Q: What does r²SCAN+U give for lanthanum vanadite (LaVO<sub>3</sub>) (space group #14)?
A: The density of states effective mass for electrons is 16 m₀, the effective DOS N<sub>c</sub> (T = 300 K) is 1.6e+21 cm⁻³, the separation between the lowest conduction band and the next one of the same spin is 0.01 eV, the effective hole mass is 5.9 m₀, the hole DOS effective mass is 10 m₀ and the VB effective density of states at 300 K is 8.1e+20 cm⁻³.
In experiments on LaVO3 (Pnma), the hole mass is 17 m_e (polycrystal, from transport data).

Task: estimate the r²SCAN+rVV10 result for Rb2Hg3UBr6 (space group C2/m).
Answer: density of states effective mass for electrons 7.5 m₀, effective DOS N<sub>c</sub> (T = 300 K) 5.1e+20 cm⁻³, separation between the lowest conduction band and the next one of the same spin 0.39 eV, ΔE from CBM to opposite-spin CBM 1.01 eV, effective hole mass 3.5 m₀ and hole DOS effective mass 2.2 m₀

Task: estimate the r²SCAN+U+rVV10 result for Tl<sub>2</sub>CrSnBr<sub>6</sub> (space group #2).
Answer: density of states effective mass for electrons 4.8 m₀, effective DOS N<sub>c</sub> (T = 300 K) 2.6e+20 cm⁻³, separation between the lowest conduction band and the next one of the same spin 1.31 eV, effective hole mass 1.7 m₀, hole DOS effective mass 2.2 m₀ and VB effective density of states at 300 K 8.1e+19 cm⁻³

Q: What does r2SCAN give for Rb2RuF8 (space group C2/m)?
A: The density of states effective mass for electrons is 26 m₀, the effective DOS N<sub>c</sub> (T = 300 K) is 3.3e+21 cm⁻³, the separation between the lowest conduction band and the next one of the same spin is 0.09 eV, the ΔE from CBM to opposite-spin CBM is 0.00 eV and the VB effective density of states at 300 K is 2.4e+21 cm⁻³.